Simulation summary

Crystal & Space group & Method & Density [g/cm³] & Energy above competing phases [meV/atom] & Cohesive energy [eV/atom] \\
\hline
ZnCN$_{2}$ & I$\bar{4}$2d, no. 122 & r²SCAN & 3.34 & -132 & 4.80 \\